A Ga atom (bonded to 4 O at 1.84 to 1.87 Å) in amorphous Ga-Zn oxide (Ga:Zn = 2:1) (defect-free, quenched sample 7) was studied in HSE06 on r2SCAN geometries (remark: such values missed their lab check; a learned potential made the glass), where its ⁷¹Ga quadrupolar coupling constant C_Q equals -16.1 MHz. A Ga atom (bonded to 4 O; 3.62 Å from the defect) at an O vacancy (charge +2; the missing O was bonded to 3 Ga; nearest metals Ga at 1.9 Å, Ga at 2.2 Å, Ga at 2.6 Å, In at 2.8 Å and Ga at 3.1 Å) in amorphous oxide of In and Ga in the atomic ratio 1:2 was studied in LAK on r2SCAN geometries (remark: such values missed their lab check; a learned potential made the glass; includes a lasting rearrangement of the glass), where its ⁷¹Ga quadrupolar coupling constant C_Q equals 12.6 MHz.